DFT results

We ran DFT (r2SCAN) on MgAu2Sn3 [P-4m2] and found that its net moment is 0.00 μB/atom.
We ran DFT (r2SCAN) on CdLiO4P [Pna21] and found that its net moment is 0.00 μB/atom.
When InOPr3 [Pm-3m] is calculated with DFT-PBE (remark: 4f moments left out), the net moment is 0.00 μB/atom.
When Br4MnSr [P2/m] is calculated with r2SCAN+U+rVV10, the net moment is 0.00 μB/atom.
We ran DFT (r2SCAN) on Fe2O3 [P-31c] (remark: the magnetic order is undecided) and found that its net moment is 1.00 μB/atom. In experiments on Fe2O3 (γ (maghemite), cubic), the saturation moment per atom is 0.48 μB.
When AgF6HfNa [P-6] is calculated with DFT (r2SCAN), the net moment is 0.00 μB/atom.
We ran r2SCAN+rVV10 on LiPN2 [I-42d] and found that its net moment is 0.00 μB/atom.
We ran DFT (r2SCAN) on NaReO4 [P-43m] and found that its net moment is 0.00 μB/atom.